DFT results

Calculations on GaAl2InP2Sb2 [P1] with HSE06 hybrid DFT (remark: doubtful: it includes the strain energy of another functional's geometry) yield an alloy formation enthalpy from the C2 parent compounds InGa3P2Sb2 and InAl3P2Sb2 of 1.830 meV per atom.
With PBEsol+D3(BJ), we obtain for Ga2AlInP2Sb2 [P1] (remark: doubtful: it includes the strain energy of another functional's geometry) an alloy formation enthalpy from the C2 parent compounds InGa3P2Sb2 and InAl3P2Sb2 of 0.850 meV per atom.